{"formula": "Ba2MgMoO6", "sg": "Fm-3m", "case": "electrons", "xc": "HSE06 + spin-orbit coupling", "highest power factor over relaxation time (300 K) [×10¹⁰ W/(m K² s)]": 16, "highest power factor over relaxation time (600 K) [×10¹⁰ W/(m K² s)]": 40, "highest power factor over relaxation time (900 K) [×10¹⁰ W/(m K² s)]": 55}